Crystal	Case	Method	Remark	Parent-crystal ΔE vs. bulk monoclinic (P21/c) [meV per cation]
T-phase (P42/nmc) HfO$_{2}$ (112) film with 8 layers of metal ions and vacuum on both sides	hkl for a 3.6 × 3.6 × 5.2 Å cell, adsorbate-free, in-plane cell optimized, areas quoted as cleaved	r²SCAN on r²SCAN+rVV10 geometries	not checked against measurements	147.5
substrate-free ZrO$_{2}$ film 2 cation layers thick, cut parallel to the (010) plane of the antipolar Pbca crystal	indices in the a, b, c = 10.1, 5.3, 5.1 Å setting, adsorbate-free	r²SCAN on r²SCAN+rVV10 geometries	not checked against measurements	39.8
T-phase (P42/nmc) Hf$_{0.5}$Zr$_{0.5}$O$_{2}$ (112) film with 10 layers of metal ions and vacuum on both sides	pristine surface, alternating planes of hafnium and zirconium, indexed using lattice parameters 3.6, 3.6 and 5.2 Å	PBEsol on r²SCAN+rVV10 geometries	not checked against measurements	106.6